Simulation summary

binary-encounter-Bethe (BEB) theory on Hartree-Fock orbitals with an ωB97M-V threshold run on gaseous GeCl3, name: trichlorogermyl radical (remark: not checked against measurements) finished: electron energy at which the ionization cross section peaks = 69 eV